At the transition-state theory on optB88-vdW//r²SCAN+rVV10 level, the reaction [C4H9S]* + AlMe2(OiPr) → Me* + [C4H9S]AlMe(OiPr) (AlMe2(OiPr) = isopropoxodimethylaluminium) at a full inhibitor layer of butanethiol (bound by BuSH → C4H9S* + ½ H2; 5.7 per nm²) on clean (0001) facet of Ru (1.57 nm² supercell, gas pressure 10 Pa) (remark: not checked against measurements; from a constrained structure, not a true saddle; with estimated vibrations) shows an Arrhenius activation energy of the reaction from the adsorbed state at 250 °C of 2.32 eV, a log10(k/s⁻¹) from the adsorbed state at 250 °C of -11.3 and a log10 γ (γ = reaction probability per collision) at 250 °C of -24.4.

At the transition-state theory on HSE06-D3(BJ)//r²SCAN+rVV10 level, the reaction Mo(CO)6 → Mo(CO)5* + CO at a full inhibitor layer of butyl(dimethylamino)dimethylsilane (bound by SiMe2(nBu)(NMe2) + H* → SiC6H15* + C2H7N; 2.1 per nm²), less one molecule per cell, on a-SiO2 with an OH site density of 4.1 sites/nm² (1.45 nm² supercell, gas pressure 10 Pa) (remark: not checked against measurements; one patch of a glass that a learned potential made; the slab has a lower form; with estimated vibrations) shows an Arrhenius activation energy of the reaction from the adsorbed state at 250 °C of 1.35 eV, a log10(k/s⁻¹) from the adsorbed state at 250 °C of -0.7, a log kb (base 10, backward reaction, s⁻¹) at 250 °C of 7.8, an Arrhenius activation energy for desorption of the gaseous product at 250 °C of 0.13 eV, a 250 °C desorption rate constant of the gaseous product, as log10(k/s⁻¹) of 12.2 and a log10 γ (γ = reaction probability per collision) at 250 °C of -12.1.

According to transition-state theory on ωB97M-V//r²SCAN+rVV10, the reaction O-H* + Hf(MeCp)2Me(OMe) → O-Hf(MeCp)2Me* + MeOH (Hf(MeCp)2Me(OMe) = methoxo(methyl)bis(methylcyclopentadienyl)hafnium) at a full inhibitor layer of bis(dimethylamino)dimethylsilane (bound by SiMe2(NMe2)2 + H* → SiC4H12N* + C2H7N; 1.7 per nm²) on amorphous HfO2 with 6.7 OH per nm² (1.19 nm² cell, gas at 10 Pa) (remark: not checked against measurements; a surface atom is drawn up, over an unknown barrier; from a constrained structure, not a true saddle; one patch of a glass that a learned potential made; with estimated vibrations) has an Arrhenius activation energy of the reaction from the adsorbed state at 250 °C of 1.81 eV, a log10(k/s⁻¹) from the adsorbed state at 250 °C of -6.6 and a log10 γ (γ = reaction probability per collision) at 250 °C of -19.8.

At the transition-state theory on r²SCAN+rVV10 level, the reaction Ru(tmm)(CO)3 → Ru(tmm)(CO)2* + CO (Ru(tmm)(CO)3 = tricarbonyl(trimethylenemethane)ruthenium) at a full inhibitor layer of trichloro(propyl)silane (bound by Si(nPr)Cl3 + H* → SiC3H7Cl2* + HCl; 2.6 per nm²), less one molecule per cell, on amorphous Si3N4 with 4.3 NH2 and 4.3 NH per nm² (1.16 nm² cell, gas at 10 Pa) (remark: not checked against measurements; an unconfirmed saddle; its edge-sharing tetrahedra may be unusually reactive; one patch of a glass that a learned potential made; the slab has a lower form; with estimated vibrations) shows an Arrhenius activation energy of the reaction from the adsorbed state at 250 °C of 2.06 eV, a lg(A/s⁻¹) for the forward reaction of the adsorbed reactant, T = 250 °C of 13.5, a log10(k/s⁻¹) from the adsorbed state at 250 °C of -6.3, a log kb (base 10, backward reaction, s⁻¹) at 250 °C of 10.6 and a log10 γ (γ = reaction probability per collision) at 250 °C of -20.0.